hexagonal In1 N2 V4 Zn1 in P$\bar{6}$m2
functional: GGA-PBEsol
bulk modulus B: 177 GPa

rhombohedral Ba1 Cs1 F3 in R3c
functional: r2SCAN meta-GGA
a-axis length: 7.092 angstrom
cell length c: 17.12 angstrom
mass per unit volume: 4.371 g/cm^3
average nearest-neighbor distance: 2.651 angstrom

trigonal Pd2 Tl3 in P$\bar{3}$m1
functional: HSE06 hybrid DFT
ΔE$_f$: -0.3 eV per atom

Ta2NbSi2 in P4/mbm
functional: r²SCAN+D3(BJ)
atomic volume: 16 A^3/atom